{"compound": "Al₄Sb₃As", "space_group": "P4̄3m, #215", "system": "point defect Pdᵢ, atomically ordered alloy", "method": "HSE06", "d_min(Pd–Al), q = 0 [Å]": 2.50}